First-principles data

Formula & Symmetry & Case & Method & Remark & Specific surface energy [J/m^2] \\
\hline
NiFe & C2/m & (100) surface, 4.1 Å film & MEAM (force field) & - & 1.9 \\
rock-salt SnSb & Fm-3m & (001) surface, 9.3 Å film & PBE & - & 0.3 \\
(110)-oriented CsCl-type LaHg surface & - & d$_{slab}$ = 11.1 Å & r²SCAN & doubtful: it includes the strain energy of another functional's geometry & 0.8 \\
(100)-oriented WTiO$_4$ surface & I-4m2 & d$_{slab}$ = 5.9 Å & PBE & - & 1.2 \\